Formula & Symmetry & Method & Formation energy [eV atom⁻¹] \\
\hline
monoclinic CaY₂Te₄ & P2/m, #10 & PET-OMat-S (machine-learned potential) & -1.5 \\